KFeCl4 (P21/c) was studied in DFT (LDA) (remark: doubtful: it includes the strain energy of another functional's geometry), where its formation enthalpy equals -1.37 eV/atom.
Within DFT-r2SCAN, Ni2Co5Ru3 (Amm2) (remark: doubtful: it includes the strain energy of another functional's geometry) is found to have a formation enthalpy of 0.16 eV/atom.
Within DFT-HSE06, CdSn₂O₂Br₂ (C2/m) (remark: doubtful: it includes the strain energy of another functional's geometry) is found to have a formation enthalpy of -1.12 eV/atom.
A 2D form of AgBrCl (Cm) (layer count 1) was studied in mBEEF (remark: doubtful: it includes the strain energy of another functional's geometry), where its formation enthalpy equals -0.39 eV/atom.
IrRh4In5 (P4/mmm) was studied in DFT-PBEsol, where its formation enthalpy equals -0.36 eV/atom.
Within DFT-r2SCAN, Ba₄Mg₄Bi₂SbAsH₄ (Pm) is found to have a formation enthalpy of -0.85 eV/atom.
Zr₂Nb₂Ta₄Si₃Ge (I4mm) was studied in DFT-PBEsol, where its formation enthalpy equals -0.60 eV/atom.
Within DFT-PBEsol, Sr2AuCu (P21/m) is found to have a formation enthalpy of -0.39 eV/atom.
Within DFT-HSE06, Cu₄ZrSnS₆ (Cm) (remark: doubtful: it includes the strain energy of another functional's geometry) is found to have a formation enthalpy of -0.67 eV/atom.
Sb4As2TeS3 (Cm) was studied in r²SCAN+D3(BJ), where its formation enthalpy equals -0.20 eV/atom.
Within PET-OMAD-S (machine-learned potential), SrTl₂AsP (P1) is found to have a formation enthalpy of -0.39 eV/atom.
Within DFT-PBEsol, YbZnSn (P6₃mc) is found to have a formation enthalpy of -0.57 eV/atom.
TiP₄ (C2/c) was studied in DFT-PBEsol, where its formation enthalpy equals -0.49 eV/atom.
Within DFT-r2SCAN, Hf₂Ta₃Nb₂C₇ (R3̄m) is found to have a formation enthalpy of -0.86 eV/atom.
Within DFT-PBEsol, Ta₆Mo₅Co (Immm) is found to have a formation enthalpy of -0.18 eV/atom.
Mg₂CdHgSe₄ (I4̄) was studied in WC, where its formation enthalpy equals -0.83 eV/atom.